Computed values

Within MVS, trigonal MgLaCuP$_{2}$ [P3m1, trigonal] is found to have a calculated energy band gap of 0.80 eV.
Within PET-MAD-S 1.6 (machine-learned potential), Y3Al2InN6 [C2/m] is found to have a formation energy of -1.24 eV per atom.